DFT results

Formula	Space group	System	Theory	Remark	Result	measured
ordered GaP0.5As0.25Sb0.25	P3m1	-	LDA	-	calculated HOMO-LUMO gap 0.000 eV	-
ordered Sn0.5Ge0.5Se	Pmc21	nanosheet, 2 layers thick	LDA	doubtful	EA 3.6 eV	-
ordered In0.2Ga0.4Al0.4As	R3m	(11-20) facet, film 8.2 angstroms in thickness	r²SCAN	-	ionization energy 5.4 eV	-
Pb3S2Se	P-3m1	(11-20) facet, film 4.3 angstroms in thickness	GGA-PBE	-	surface energy 0.2 J m⁻²	-
ZrVSi2	Pmn21	(100) surface, 3.7 Å film	GGA-PBE	doubtful: it includes the strain energy of another functional's geometry	surface energy 1.8 J m⁻²	-
orthorhombic NaO4Cl	Cmcm	(001) surface, 7.1 Å film	GGA-PBEsol	-	surface energy 0.1 J m⁻²	-
CdI2-type HfS2	-	nanosheet, 3 layers thick	PBE+D3(BJ)	-	cleaving energy 0.4 J m⁻²	-
AlB2N2P	Imm2	(100) facet, film 4.0 angstroms in thickness	PBE+D3	-	calculated bandgap energy 0.0 eV	-
ordered PbTe0.25S0.75	Pm-3m	-	MACE-MPA-0 (machine-learned potential)	-	mean atomic volume 30 Å3/atom	-
Zr8C3N5	Cm	Si substituting for C (site 2 of 3), 1 in 9	GGA-PBEsol	-	lattice parameter a 10.85 Å; unit-cell edge length b 3.274 Å; unit-cell edge length c 11.34 Å; mean dopant-site bond length (CN = 6) 2.463 Å; change in average atomic volume 1.981 %	-
Sr2HfTiO6	I4/m	-	GGA-PBE	doubtful	direction-averaged hole mass mh (harmonic mean) 1.871 m_e	-
Ba2SrWO6	R-3	neutral W-on-Ba antisite, 30-atom cell	r²SCAN	-	mean radial shift ⟨Δr⟩ of the defect's first neighbours (negative if inward) -0.250 Å; largest atomic shift in the host crystal 0.831 Å	-
wurtzite MgO	-	(10-10) facet, film 14.3 angstroms in thickness	PET-OMAD-S (machine-learned potential)	-	surface energy 1.4 J m⁻²	MgO (Fm-3m): surface energy 1.2 J/m² (298 K)
HfRu	-	(110) slab, t ≈ 9 Å, outermost Hf atoms replaced with Zr	GGA-PBE	-	calculated bandgap energy 0.0 eV	-
MgZn2S3	Cm	(010) surface, 17.2 Å film	SCAN	-	EA 3.0 eV	-
baddeleyite-type NbNO	-	(001) facet, film 10.2 angstroms in thickness	GGA-PBE	doubtful: it includes the strain energy of another functional's geometry	surface energy 1.2 J m⁻²	-
Zr3Ta2C5	C2/m	W atom occupying a Zr lattice site (W_{Zr}) (site 2 of 2), 1/9 substitution	r2SCAN+SOC	-	D(E) averaged from about 0.4 eV below to about 0.4 eV above EF 0.246 states/eV per atom	-
ordered Cs0.5Li0.5Br	P4/nmm	(100) facet, film 15.7 angstroms in thickness	GGA-PBE	-	calculated minimum direct band gap 4.258 eV	-
CsRbLiInCl6	F-43m	Cd atom occupying an In lattice site (Cd_{In}), 1/4 substitution	GGA-PBEsol	doubtful	M_tot per cell 0.496 μ_B; maximum spin magnetic moment on a single atom 0.039 μ_B	-
ordered NbPSe0.75S0.25	C2	-	GGA-PBEsol	-	volumetric mass density 6.321 g/cc; ⟨dNN⟩ 2.490 Å; lattice parameter a 5.885 Å; unit-cell edge length b 12.25 Å; unit-cell edge length c 5.883 Å; ∠(a, c) of the conventional cell 108.7 degrees	-
MnBr2	-	nanosheet	HSE	-	EA 3.2 eV	-
ordered Ga0.8Al0.2P	Imm2	(100) facet, film 7.8 angstroms in thickness	HSE06@PBE	-	calculated minimum direct band gap 2.011 eV	-
ZrAl3	C2/m	Ta atom occupying a Zr lattice site (Ta_{Zr}), 1/8 substitution	AM05	-	D(E) averaged from about 0.4 eV below to about 0.4 eV above EF 0.283 states/eV per atom	-
CsOs2O6	I41/amd	-	GGA-PBE	-	D(E) averaged from about 0.4 eV below to about 0.4 eV above EF 0.590 states/eV per atom	-
Co2CuAg	Pmm2	-	optB86b-vdW	doubtful: it includes the strain energy of another functional's geometry	mixing enthalpy with respect to P-6m2 CoAg and P-6m2 CoCu 29.45 meV per atom	-
AlIn3N4	P-43m	-	GGA-PBEsol	-	volumetric mass density 6.312 g/cc; ⟨dNN⟩ 2.007 Å; lattice parameter a 4.827 Å; average nearest-neighbor distance around In (CN = 4) 2.153 Å; average nearest-neighbor distance around Al (CN = 4) 1.919 Å	-
B20 CoSi	P213	Fe atom occupying a Co lattice site (Fe_{Co}), doped with 6.25% iron	GGA-PBEsol	-	lattice parameter a 4.388 Å; mean dopant-site bond length (CN = 13) 2.511 Å; change in average atomic volume 0.136 %	-
BaLiTeF	P4/nmm	(100) facet, film 8.9 angstroms in thickness	rSCAN	doubtful: it includes the strain energy of another functional's geometry	surface energy 0.6 J m⁻²	-
In3Ga4P5As2	Cm	-	rVV10	-	calculated widest DOS gap near the Fermi level EF 0.300 eV; calculated HOMO-LUMO gap 0.300 eV	-
ordered Cs0.5Rb0.5O	Imm2	(100) facet, film 4.2 angstroms in thickness	GGA-PBEsol	-	surface energy 0.3 J m⁻²	-
ScCu2AlO4	C2/m	(010) facet, film 4.5 angstroms in thickness	GGA-PBEsol	-	⟨dNN⟩ 1.836 Å; separation of the film's two opposite outermost atomic planes 3.170 Å; smallest interatomic separation 1.750 Å	-
SnSi2Ge3	Pmn21	(100) surface, 8.1 Å film, hydrogen-capped	r²SCAN	-	z_max − z_min of the non-H nuclei in the slab 6.419 Å; closest contact distance among atoms other than hydrogen 2.385 Å	-